crystal	space group	system	method	remark	Seebeck coefficient (1e+18 cm⁻³ doping, 300 K) [μV/K]	Seebeck coefficient (1e+19 cm⁻³ doping, 300 K) [μV/K]	Seebeck coefficient (1e+20 cm⁻³ doping, 300 K) [μV/K]	Seebeck coefficient (1e+21 cm⁻³ doping, 300 K) [μV/K]
Cs2GeF6	Fm-3m, No. 225	valence-band holes	HSE06 + spin-orbit coupling	The holes are so heavy that they may hop rather than move in bands, which the calculation assumes	866	668	470	270